Computed values

## Y3Ge6N11 in P4bm
HSE06 hybrid DFT results
net magnetization: 0.0 Bohr magnetons per atom

## dysprosium aluminum sulfide Dy2AlS in Cmcm, no. 63
r²SCANh results
remark: 4f moments left out
net magnetization: 0.0 Bohr magnetons per atom

## Tc-Fe-Sn compound Tc2FeSn3 in Cmmm, no. 65
r2SCAN meta-GGA results
net magnetization: 0.0 Bohr magnetons per atom

## polar orthorhombic ZrO2
HSE06 hybrid DFT results
net magnetization: 0.0 Bohr magnetons per atom